First-principles data

HISS run on ZnInAsTe [R3m] finished: calculated Eg (HISS) = 1.24 eV, calculated Eg^dir − Eg (HISS) = 0.00 eV